Task: estimate the HSEsol result for In₄GeS₄ [Pa3̄, No. 205].
Answer: enthalpy of formation -0.58 eV/atom

Q: What does PBEsol give for V₂Al₅Ge₅ [Cmcm, No. 63]?
A: The enthalpy of formation is -0.19 eV/atom.

Q: What does HSE06 give for Cr₂SiO₄ [Fddd, No. 70]?
A: The enthalpy of formation is -2.35 eV/atom.

Task: estimate the r2SCAN result for PbBiO(AsO₄) [C2/m, No. 12].
Answer: enthalpy of formation -1.41 eV/atom

Task: estimate the r2SCAN+rVV10 result for SnH3CPO3 [P21/c].
Answer: enthalpy of formation -1.22 eV/atom

Task: estimate the r2SCAN result for beta-Ba₃Y(BO₃)₃.
Answer: enthalpy of formation -3.16 eV/atom

Task: estimate the r2SCAN+rVV10 result for Nb₂IrTe₆ [P3̄1m, No. 162].
Answer: enthalpy of formation -0.34 eV/atom

Task: estimate the HSE06 result for LuGa(BO₃)₂ [R3̄, No. 148].
Answer: enthalpy of formation -2.72 eV/atom

Q: What does r2SCAN+rVV10 give for Cd₂GaBi₅ [Cm, No. 8]?
A: The enthalpy of formation is 0.11 eV/atom.

Q: What does r2SCAN give for Ta2WRe [Fm-3m]?
A: The enthalpy of formation is -0.32 eV/atom.

Q: What does r2SCAN+rVV10 give for defect chalcopyrite ZnIn₂Te₄?
A: The enthalpy of formation is -0.47 eV/atom.

Q: What does r2SCAN give for CdAl4Sb4S [R3m]?
A: The enthalpy of formation is -0.39 eV/atom.

Task: estimate the r2SCAN result for Ta7Nb8AuC16 [P-1] (no spin).
Answer: enthalpy of formation -0.45 eV/atom

Task: estimate the r2SCAN+rVV10 result for Hg₂CdO₂(SeO₄) [P1̄, No. 2].
Answer: enthalpy of formation -0.82 eV/atom

Q: What does r2SCAN give for Zn₃BeTe₄ [I4̄2m, No. 121]?
A: The enthalpy of formation is -0.54 eV/atom.

Q: What does r2SCAN give for Cd₂GeO₄ [R3̄, No. 148]?
A: The enthalpy of formation is -1.50 eV/atom.

Task: estimate the HSE06+D3 result for Cu₂MgGeSe₄ [I4̄2m, No. 121].
Answer: enthalpy of formation -0.58 eV/atom

Task: estimate the r2SCANh result for Cu₁₆Al₁₅SbSe₁₆S₁₆ [C2, No. 5].
Answer: enthalpy of formation -0.85 eV/atom

Task: estimate the r2SCAN result for HfNi₂Si₃ [I4/mmm, No. 139].
Answer: enthalpy of formation -0.66 eV/atom

Q: What does r2SCAN+rVV10 give for Bi₂₄OsAs₇S₄₈ [P1, No. 1]?
A: The enthalpy of formation is -0.32 eV/atom.

Task: estimate the r2SCAN result for DyZrSb [I4/mmm, No. 139].
Answer: enthalpy of formation -0.94 eV/atom

Task: estimate the HSE06 result for Sr₃MoO₆ [R3̄, No. 148].
Answer: enthalpy of formation -2.64 eV/atom

Task: estimate the r2SCAN+rVV10 result for Ag₄HgGe₂S₇ [Cc, No. 9].
Answer: enthalpy of formation -0.28 eV/atom

Q: What does PBEsol give for Zr7Pd16Ga8Sb [Fm-3m]?
A: The enthalpy of formation is -0.70 eV/atom.

Q: What does r2SCAN+rVV10 give for Mo₅As₄ [I4/m, No. 87]?
A: The enthalpy of formation is -0.33 eV/atom.

Task: estimate the r2SCAN result for Gd2O2Te [I4/mmm].
Answer: enthalpy of formation -3.19 eV/atom

Task: estimate the r2SCAN result for NbTe₃ [Cmcm, No. 63].
Answer: enthalpy of formation -0.41 eV/atom

Task: estimate the HSE06 result for MgCN2 [R-3m].
Answer: enthalpy of formation -0.63 eV/atom
In the lab, MgCN2 (R-3m) shows a formation enthalpy of -60.3 kcal/mol (298 K).

Q: What does r2SCAN give for Cd2Ta2O7 [Fd-3m]?
A: The enthalpy of formation is -2.51 eV/atom.

Q: What does r2SCANh give for Lu₁₂BiSb₃O₂₈ [C2/m, No. 12]?
A: The enthalpy of formation is -3.15 eV/atom.

Q: What does r2SCAN give for delta′-NbN [P6₃/mmc, No. 194]?
A: The enthalpy of formation is -1.32 eV/atom.
As measured, NbN (ε, hexagonal, P63/mmc) has a formation enthalpy of -236.6 kJ/mol.

Q: What does r2SCAN+rVV10 give for Zr₃Zn₃N [Fd3̄m, No. 227]?
A: The enthalpy of formation is -0.88 eV/atom.